Simulation summary

crystal; theory; result
CH3NC(CH2)NCH3* + O* → CH3NC(CH2)NCH2* + OH* step on the (10-11) surface of Ru; rev-vdW-DF2; "TS C···H distance (bond cleavage) 1.40 Å; H-O bond length in the transition state (forming bond) 1.19 Å; TS imaginary mode frequency with a frozen slab (absolute value) 1297 1/cm; net Bader charge of the adsorbate at the transition state -1.35 e; zero-point energy contribution to the forward activation barrier -0.15 eV"
the reaction CH3N(CH2)CH2* → CH3N(CH)CH2* + H* on Mo(110); rev-vdW-DF2; "TS C···H distance (bond cleavage) 1.56 Å; TS imaginary mode frequency with a frozen slab (absolute value) 1055 1/cm; net Bader charge of the adsorbate at the transition state -0.97 e; zero-point energy contribution to the forward activation barrier -0.14 eV"